[r2SCAN+rVV10] otherwise hydrogen-covered diamond (111) surface, reaction CH3* + H* → CH4(g) (recombinative desorption) at two neighbouring top atoms (C-CH3 and C-H), A_cell = 0.88 nm² (remark: charges from the smooth valence density): net Bader charge of the reacting H at the TS = 0.13 e